According to LAK on r²SCAN geometries, an O atom (bonded to 2 Ga and 2 Zn at 1.88 to 2.43 Å) in a-InGaZnO4 cooled at a rate of 270 × 10¹² K/s (defect-free, quenched sample 4) (remark: such values missed their lab check; a learned potential made the glass) has a C_Q (e²qQ/h) of ¹⁷O of 4.36 MHz.